Calculations on cubic PbAuNb6 (Pm-3) with DFT-r2SCAN yield a formation energy from the elements of -0.01 eV/atom.

With DFT-r2SCAN, we obtain for orthorhombic IrSr2B (Cmce) a formation energy from the elements of -0.39 eV/atom.

With DFT-r2SCAN, we obtain for rhombohedral CsN3S3 (R3m) a formation energy from the elements of 0.14 eV/atom.

Calculations on orthorhombic InSCl (Pmmn) with HSE06+D3 yield a formation energy from the elements of -0.98 eV/atom.

With DFT-r2SCAN, we obtain for rhombohedral AcYFr2S4 (R-3m) a formation energy from the elements of -2.05 eV/atom.

Calculations on monoclinic CaB2O4 (C2/c) with DFT-r2SCAN yield a formation energy from the elements of -2.91 eV/atom. When CaB2O4 (orthorhombic, Pbcn) is measured, the formation enthalpy is -2031 kJ/mol.

With optB86b-vdW, we obtain for hexagonal TaPbS2 (P-6m2) a formation energy from the elements of -0.91 eV/atom.

With DFT-r2SCAN, we obtain for TlBH4 (Pnma) a formation energy from the elements of -0.08 eV/atom.